DFT results

When Cd substituting for Co in Cr2CoGaO6 [R3] (1 in 4) is calculated with N12, the net spin magnetic moment per cell is 23 Bohr magnetons and the highest spin moment of any atom is 2.683 Bohr magnetons.
We ran r²SCAN on orthorhombic LaCe₃In₂Ge₄ [#38] and found that its total magnetic moment per atom is 0.3 μB/atom.